Computed values

## reaction TiBr4* → TiBr3* + Br* on Si-terminated C54-TiSi2(111) precovered with 8.8 Br per nm², 1.36 nm² of surface per periodic cell
harmonic transition-state theory on RPBE//rev-vdW-DF2 results
remark: the surface itself rearranges; it may split as it lands; the layer has a lower arrangement that the search missed; the barrier may be too high, as the path starts above the reactants' lowest state; the layer rearranges into a higher form than its reference, and a lower one may exist; the search may have missed a lower arrangement of the layer; may include a further rebuilding of the surface; the layer is metastable; DFT didn't follow the whole path; may be too fast, as any rise to the separated fragments isn't counted; the reactant is unbound in this method, so this means little
log10 of the forward rate constant in s⁻¹ at 200 °C: -29.0
log10 of the forward rate constant in s⁻¹ at 300 °C: -21.8
log10 of the forward rate constant in s⁻¹ at 400 °C: -16.8